Calculated properties

* CdGeI$_{4}$ (Pm), two-dimensional structure, N = 2 layers: PBE+D3(BJ) mean distance to the nearest neighbour 3.001 Å, height between the outermost atoms 10.41 Å, mean spacing of the layers 6.888 Å
* InGa3Se4 (P3m1), Pb substituting for Ga (site 2 of 3), 1 in 12: PBE+D3(BJ) lattice constant a 3.877 Å, lattice constant c 16.28 Å, mean distance from the doped site to its 4 nearest neighbours 2.769 Å, change in volume per atom 2.268 %
* WSSe (Pm), neutral vacancy on the Se sublattice (site 4 of 4), 24-atom simulation cell, with respect to the elemental phases: PBE+D3(BJ) formation energy 2.9 eV
* ScN (I4/mmm), neutral N vacancy, under +1.6% of biaxial strain in the (001) plane, 32-atom cell, N-rich: PET-OMat-S (machine-learned potential) formation energy 3.4 eV
* TaSi$_{2}$ (I4/mmm), (001) face, film thickness 12.2 Å: r2SCAN work function 4.2 eV; vs lab value: TaSi2 (P6222): work function 4.71 eV (298 K)
* AlBAs$_{2}$ (R3m), (11$\bar{2}$0) face, film thickness 5.6 Å: PET-OMat-S (machine-learned potential) surface energy 0.6 J/m2
* HfNCl (R$\bar{3}$m), two-dimensional structure, N = 2 layers: PBE+D3(BJ) mean distance to the nearest neighbour 2.316 Å, height between the outermost atoms 15.42 Å, mean spacing of the layers 9.200 Å
* Ge5Sn2C5 (Pm): PBEsol formation energy 0.7 eV/atom
* La$_{2}$O$_{3}$ (P$\bar{3}$m1), (0001) face, film thickness 5.9 Å: LDA surface energy 0.9 J/m2
* AlN (Fm$\bar{3}$m), (001) face, film thickness 8.1 Å: revPBE (remark: doubtful: it includes the strain energy of another functional's geometry) surface energy 1.1 J/m2
* hexagonal close-packed Re, (11$\bar{2}$0) face, film thickness 6.9 Å: PBEsol (remark: doubtful: it includes the strain energy of another functional's geometry) surface energy 4.0 J/m2
* orthorhombic RuB$_{2}$, neutral vacancy on the B sublattice, supercell of 24 atoms: LAK density of states within about 0.4 eV of the Fermi level 0.195 states/eV per atom
* MoSi$_{3}$C$_{4}$ (P3m1), neutral vacancy on the Mo sublattice, 32-atom simulation cell, with respect to the elemental phases: LDA (remark: doubtful: it includes the strain energy of another functional's geometry) formation energy 3.2 eV
* Mg$_{2}$CdO$_{3}$ (I4/mmm), neutral vacancy on the O sublattice (next to 1 Cd and 5 Mg), supercell of 30 atoms: PBEsol mean outward shift of the defect site's first shell of neighbours -0.011 Å, largest shift of a host atom 0.713 Å
* TiPtS$_{4}$ (P$\bar{3}$m1), neutral Pt-on-Ti antisite, supercell of 24 atoms: optB86b-vdW (remark: doubtful: the average over energy may be far from the value at the Fermi level itself, and can even change the other way) density of states within about 0.4 eV of the Fermi level 0.192 states/eV per atom
* Au5Sn (R32), neutral Sn-on-Au antisite (next to 9 Au and 3 Sn), 24-atom cell: r2SCAN mean outward shift of the defect site's first shell of neighbours 0.037 Å, largest shift of a host atom 0.171 Å